First-principles data

compound; space group; system; theory; mean nearest-neighbour distance [angstrom]; ⟨d⟩ from the Y site to its 6 NNs [angstrom]
Y2PbSnO6; R-3; on the lattice of La2PbSnO6; PBEsol; 2.186; 2.326